Simulation summary

According to rev-vdW-DF2//r2SCAN+rVV10, Ge2H6 adsorbed on dehydrated a-SiO2 (1.4 free OH nm⁻², strained and exposed Si) (1.45 nm² surface unit cell) (remark: not checked against measurements; one patch of a glass that a learned potential made; the slab has a lower form) has a molecular adsorption energy (negative if bound) of -0.47 eV.